GGA-PBEsol run on M-type GdTaO4 (space group C2/c), P(O) (3-fold site), 1 of 16 replaced finished: lattice constant a = 7.054 Å, lattice constant b = 11.23 Å, lattice constant c = 5.130 Å, mean distance from the doped site to its nearest neighbour = 2.418 Å, change in volume per atom = 3.723 %
HSE run on Cs4AuHCl2 (space group P2/m), I(Cl) (site 1 of 2), 1 of 8 replaced finished: lattice constant a = 8.704 Å, lattice constant b = 4.992 Å, lattice constant c = 8.670 Å, mean distance from the doped site to its 6 nearest neighbours = 3.822 Å, change in volume per atom = 1.747 %
r²SCAN run on ordered Mg0.375Zn0.625S0.625Te0.375 (space group P3m1) finished: lattice constant a = 4.083 Å, lattice constant c = 26.77 Å
r²SCAN run on tetragonal SrTiO3 (space group I4/mcm), W(Ti), 1 of 8 replaced finished: lattice constant a = 5.534 Å, lattice constant c = 7.854 Å, mean distance from the doped site to its 6 nearest neighbours = 1.934 Å, change in volume per atom = 0.936 %
GGA-PBEsol run on CeFeSi (space group P4/nmm) finished: lattice constant a = 3.992 Å, lattice constant c = 6.568 Å [experiment: a = 4.062, c = 6.752 Å (tetragonal, X-ray diffraction)]
GGA-PBEsol run on PuAl3 (space group R-3m), In substituting for Al (site 1 of 2), 3.7% In (remark: not the ground state) finished: lattice constant a = 6.072 Å, lattice constant c = 21.33 Å, mean distance from the doped site to its 12 nearest neighbours = 3.029 Å, change in volume per atom = 1.130 %
r²SCAN run on ordered Cs1.5Rb0.5CdPb (space group Pm) finished: lattice constant a = 7.332 Å, lattice constant b = 7.022 Å, lattice constant c = 7.618 Å
r²SCAN run on CaYSn2 (space group P4/mmm) finished: lattice constant a = 3.511 Å, lattice constant c = 8.852 Å
GGA-PBEsol run on LaCr4Al8 (space group C2/m), Pb substituting for Al (14-fold site), 1 in 16 finished: lattice constant a = 10.38 Å, lattice constant b = 9.017 Å, lattice constant c = 5.032 Å, mean distance from the doped site to its 14 nearest neighbours = 2.995 Å, change in volume per atom = 2.317 %
r²SCAN run on Pt7Cu2 (space group P-31m), Fe(Cu), 1 of 6 replaced finished: lattice constant a = 4.742 Å, lattice constant c = 6.755 Å, mean distance from the doped site to its 12 nearest neighbours = 2.714 Å, change in volume per atom = 0.255 %
rVV10 run on V2CrS6 (space group P-1) finished: lattice constant a = 3.256 Å, lattice constant b = 7.028 Å, lattice constant c = 7.722 Å
r²SCAN run on Pd2Au3In3 (space group P31m), Cd(Au), 1 of 9 replaced finished: lattice constant a = 7.227 Å, lattice constant c = 3.315 Å, mean distance from the doped site to its 12 nearest neighbours = 3.058 Å, change in volume per atom = 1.037 %